MoO$_2$Cl$_2$ adsorbed on fluorinated rutile GeO$_2$(110) with 5.6 terminal and 5.6 bridging F per nm², 0.93 intact molecules per nm² / r²SCAN+rVV10 (remark: at best metastable, as a reacted form is lower in r2SCAN+rVV10) / shortest non-bonded adsorbate Mo to surface F distance 2.94 Å / largest change in Mo-O bond length on adsorption 0.006 Å / largest change in Mo-Cl bond length on adsorption 0.004 Å